First-principles data

| formula | space group | functional | result |
|---|---|---|---|
| La2ScPd3Ga4 | P-4m2 | r²SCAN | width of the hyperbolic region 0.00 eV; mean imaginary part of the interband dielectric function from 800 to 2500 nm 41 |
| NbVS4 | #35 | r2SCAN+rVV10 | hole mass along the a-axis 2.4 m_0; effective mass of holes in the b direction 4.5 m_0; c-axis hole mass mh,c 7.3 m_0 |
| CaAg2NpS4 | I-4m2 | r²SCAN | calculated minimum direct band gap 0.25 eV; calculated electronic band gap Eg with SOC included 0.15 eV |
| AlC4N2H4Br3 | C2/c | r2SCAN+rVV10 | hole mass mh at 10 degrees from [101] 2.8 m_0; effective mass of holes in the b direction 6.5 m_0; hole mass mh at 7 degrees from [10−1] 16 m_0 |
| CuV2Se4 | #6 | r²SCAN | ρλ product along the least favorable axis 111 ×10⁻¹⁶ Ω m²; degree of transport spin polarisation 33 % |
| RbKCdCl4 | I4mm | r2SCAN+rVV10 | hull distance 37 meV per atom; energy of cohesion 3.12 eV atom⁻¹; crystallographic density Dx 2.99 g/cm^3 |
| Hf6RhSe2 | P-62m | r²SCAN | DOS at the Fermi level 0.49 per eV per atom |
| La4Pt2Au5 | #10 | r²SCAN | unscreened free-electron (Drude) plasma energy 3.49 eV; smallest principal value of unscreened ħω_p 3.24 eV; lowest plasmon energy 10.62 eV; plasmonic FOM (−Re ε/Im ε) at 633 nm 0.10; absorptance averaged over the solar spectrum in the opaque limit 45 %; daylight transmittance of a 10 nm film 38 % |